Simulation summary

When the (110) face of calcium bromide chloride (CaBrCl) (P2/m, #10) (3.5 Å film) is calculated with r²SCAN, the average nearest-neighbor distance is 2.724 Å, the film thickness measured between the outermost atomic centers is 1.846 Å and the shortest interatomic contact is 2.661 Å. When the (110) face of half-Heusler TiNiSi (9.9 Å film) is calculated with GGA-PBE, the average nearest-neighbor distance is 2.353 Å, the film thickness measured between the outermost atomic centers is 7.870 Å and the shortest interatomic contact is 2.312 Å.